Computed values

| formula | space group | system | functional | result |
|---|---|---|---|---|
| LiPd3 | Pm-3m, no. 221 | lead atom occupying a lithium lattice site, 1 in 8 | DFT (PBE) | density of states within about 0.4 eV of the Fermi energy 0.856 states/eV per atom |
| ordered Sr0.5Ca0.5H2 | - | (010)-oriented slab, about 14 Å thick (on the ordered crystal's own axes), with F for the outermost H | DFT (PBEsol) | vertical distance between the top and bottom atoms 12.42 Å; distance from a substituted site to the nearest host atom in the film 2.335 Å |